Task: estimate the MACE-MPA-0 (machine-learned potential) result for Al2AsSb (R3m) (+0.75% biaxial strain in the (0001) plane).
Answer: min. optical phonon freq. at Γ (imag. as negative) 60.10 cm-1

Q: What does PET-OMat-S (machine-learned potential) give for V₂GeO₄F₂ (Pnma) (ε_biax = -2% in the (100) plane)?
A: The ΔE vs. the undeformed cell is 4.562 meV/atom and the average in-plane normal stress (+ tensile, − compressive) is -3.157 GPa.

Q: What does MACE-MPA-0 (machine-learned potential) give for ScBN2 (Pmmn) (remark: doubtful: it relaxed to a cell whose proportions differ from the given one's by over 8%)?
A: The atomic volume is 10.4 Å^3/atom.

Task: estimate the BLYP result for cesium hexachlororuthenate(IV) (Fm-3m).
Answer: magnetic moment per atom 0.22 μB/atom

Q: What does GW (G₀W₀@PBE) give for Y2Se2Te (I-4m2)?
A: The theoretical bandgap is 1.37 eV.

Task: estimate the DFT-PBE result for cubic perovskite BaCrO3 (Pm-3m) (remark: not the ground state).
Answer: DOS within ~0.2 eV of E_F 0.671 states/eV per atom, spin polarization P close to the Fermi level 98.88 % and largest atomic spin magnetic moment 1.767 μ_B

Q: What does DFT (LDA) give for Na2S (P63/mmc) (at 4 GPa)?
A: The hole effective mass (harmonic mean over directions) is 0.508 m_e.

Task: estimate the PET-OMAD-S (machine-learned potential) result for Zr₂SrBaO₆ (P4/mmm) (ε_biax = +1.2% in the (001) plane).
Answer: atomic volume 14.6 Å^3/atom

Task: estimate the revPBE result for Rb₂TeCl₃I₃ (R3m).
Answer: CBM effective mass 0.47 m_e

Q: What does PET-OMat-S (machine-learned potential) give for MoHfN (Pm)?
A: The atomic volume is 13.7 Å^3/atom.

Q: What does DFT-PBE give for Ti₂LaKO₆ (Amm2)?
A: The CBM effective mass is 0.99 m_e.

Q: What does PBE0 give for La2Si3N4O3 (P-421m)?
A: The theoretical bandgap is 4.82 eV.

Q: What does DFT-PBEsol give for Al₂In₄N₃As₃ (Pmm2)?
A: The D_calc is 5.646 g cm⁻³, the mean distance to the closest neighbouring atom is 2.230 angstrom, the a-axis lattice constant is 3.620 angstrom, the b lattice parameter is 3.913 angstrom, the lattice parameter c is 16.19 angstrom and the average N-site bond length (4 nearest neighbors) is 2.149 angstrom.

Task: estimate the MACE-MPA-0+D3(BJ) (machine-learned potential) result for Ge₃Si₃N₈ (R3).
Answer: arithmetic mean of the Voigt and Reuss shear moduli 119.0 GPa, Hill-averaged Young's modulus 303.3 GPa, elastic constant C11 410.1 GPa, elastic constant C12 145.1 GPa, elastic constant C13 116.0 GPa and elastic constant C33 444.1 GPa

Q: What does LDA (VWN) give for NbSSe (P6₃mc)?
A: The DOS within ~0.2 eV of E_F is 0.913 states/eV per atom.

Q: What does DFT (LDA) give for CaZrPd4Bi2 (R-3m)?
A: The DOS within ~0.2 eV of E_F is 0.255 states/eV per atom.

Task: estimate the optB88-vdW result for WC-type vanadium nitride.
Answer: min. optical phonon freq. at Γ (imag. as negative) 534.4 cm-1

Q: What does DFT (LDA) give for Cu6SbAsS8 (Pm) (+2.4% biaxial strain in the (100) plane)?
A: The DOS within ~0.4 eV of E_F is 0.368 states/eV per atom.

Q: What does DFT-PBEsol give for Mn₆SSe₄Te (P3m1) (at the lattice parameters of Zn₆SSe₄Te)?
A: The mean distance to the closest neighbouring atom is 2.425 angstrom and the average Mn-site bond length (4 nearest neighbors) is 2.460 angstrom.

Task: estimate the EAM (force field) result for CuCo₇Ta₄ (C2/m) ((100) biaxial strain, ε_∥ = +1%, ε_⊥ = 0).
Answer: ΔE vs. the undeformed cell 3.405 meV/atom and average in-plane normal stress (+ tensile, − compressive) 4.071 GPa

Q: What does DFT-r2SCAN give for Ge2Ga2O5 (P-3m1) (remark: doubtful)?
A: The CBM effective mass is 0.93 m_e.

Q: What does DFT-PBE give for W2PtSe2Te4 (P3m1) (remark: doubtful: it includes the strain energy of another functional's geometry)?
A: The E_f is -0.02 eV/atom.

Task: estimate the DFT (LDA) result for NiCoSi₄ (P4/mmm).
Answer: E_f -0.56 eV/atom

Task: estimate the SevenNet-0 (machine-learned potential) result for Al₃Ir₂Mn₃ (P-6m2) (ε_[0001] = -1%, uniaxial).
Answer: ΔE vs. the undeformed cell 0.965 meV/atom and σ (uniaxial, tension positive) -1.987 GPa